Simulation summary

Compound & Space group & Case & Theory & Remark & Result \\
\hline
Al2Cu & I4/mcm & La in solid solution, rich limits set by the pure elements or spontaneous vacancies, ignoring other compounds & PBEsol on r²SCAN geometries & the same calculation in r2SCAN missed its lab check; this route is in doubt & equilibrium activation energy for diffusion by the Al vacancy mechanism, relative to its most stable site (Cu-rich limit) 1.72 eV; equilibrium activation energy for diffusion by the Al vacancy mechanism, relative to its most stable site (Al-rich limit) 1.98 eV \\
RhAl & Pm-3m & dissolved Zn, rich limits set by the pure elements or spontaneous vacancies, ignoring other compounds & PBEsol on r²SCAN geometries & the same calculation in r2SCAN missed its lab check & equilibrium activation energy for diffusion by the Al vacancy mechanism, relative to its most stable site (Rh-rich limit) 2.23 eV; equilibrium activation energy for diffusion by the Al vacancy mechanism, relative to its most stable site (Al-rich limit) 4.17 eV \\
Al3Nb & I4/mmm & Ga in solid solution, rich limits set by the pure elements or spontaneous vacancies, ignoring other compounds & PBEsol on r²SCAN geometries & the same calculation in r2SCAN missed its lab check & equilibrium activation energy for diffusion by the Al vacancy mechanism, relative to its most stable site (Nb-rich limit) 2.67 eV; equilibrium activation energy for diffusion by the Al vacancy mechanism, relative to its most stable site (Al-rich limit) 3.24 eV \\
Al2Pt & Fm-3m & Ca in solid solution, rich limits set by the pure elements or spontaneous vacancies, ignoring other compounds & PBEsol on r²SCAN geometries & the same calculation in r2SCAN missed its lab check & equilibrium activation energy for diffusion by the Al vacancy mechanism, relative to its most stable site (Pt-rich limit) 1.54 eV; equilibrium activation energy for diffusion by the Al vacancy mechanism, relative to its most stable site (Al-rich limit) 3.00 eV \\